Calculated properties

Within WC, manganese nickel telluride (MnNiTe₂) in P3̄m1 is found to have a density of states within about 0.2 eV of the Fermi level of 0.509 states/eV per atom, a mean Fermi velocity of 4.469 10⁵ m/s, a spin polarisation near the Fermi level of 34.21 % and a largest spin moment on one atom of 3.852 μB. Within rev-vdW-DF2, intermetallic Ti₂CuAl(110) in Pmmm (6.9 Å slab) is found to have a work function of 4.39 eV. Within GGA-PBE, zirconium carbide in Immm is found to have a density of states within about 0.4 eV of the Fermi level of 0.161 states/eV per atom. Within GGA-PBE, BaSrZrTiO6 in F-43m is found to have a static permittivity of 333.6. SnSiS2Se2 in C2 was studied in PBEsol+D3(BJ), where its calculated band gap equals 1.59 eV. Ge₂Si in C2/m was studied in GGA-PBE, where its volume equals 22.7 Å³/atom. A nanosheet of chromium oxybromide was studied in PBE+U, where its net moment equals 1.00 μB/atom. Within revPBE, intermetallic W₂CoNi(110) in Pmmm (8.7 Å slab) is found to have a density of states within about 0.2 eV of the Fermi level of 1.080 states/eV per atom.